Simulation summary

Formula, Case, Method, Remark, Result
"ZrO2(-111) (monoclinic, clean surface)", "one impact of a neutral 25 eV Ar atom, incident along the normal, aimed at a point 0.1 Å from the highest Zr atom, on a line that passes 1.71 Å from O at the top and 0.10 Å from Zr 0.9 Å below the top, slab at 0 K, depths below the host's highest atom, negative above it", r²SCAN molecular dynamics, "one trajectory, not a mean", projectile kinetic energy E_k at time 40.9 fs 4.60 eV; projectile kinetic energy E_k at time 55.2 fs 5.67 eV; projectile kinetic energy E_k at time 67.5 fs 5.77 eV
(2×1)-reconstructed silicon (100) surface with one chlorine atom bonded to each dimer atom, "one impact of a neutral 25 eV Ne atom, incident along the normal, on a line that passes 1.91 Å from Si 1.2 Å below the top and 0.14 Å from Si 2.5 Å below the top, slab at 0 K, depths below the host's highest atom, negative above it", r²SCAN molecular dynamics, "one trajectory, not a mean", projectile kinetic energy E_k at time 26.2 fs 23.49 eV; projectile kinetic energy E_k at time 30.7 fs 19.44 eV; projectile kinetic energy E_k at time 37.3 fs 3.76 eV; projectile kinetic energy E_k at time 61.6 fs 1.04 eV; projectile kinetic energy E_k at time 120.2 fs 0.76 eV; projectile kinetic energy E_k at time 225.2 fs 0.24 eV